Task: estimate the LAK result for tetragonal K$_2$LiAg$_3$V$_2$O$_8$ (space group P$\bar{4}$) (remark: doubtful: it includes the strain energy of another functional's geometry).
Answer: energy of mixing from KAg2VO4 and KLi2VO4 in the I-42m structure 2.995 meV/atom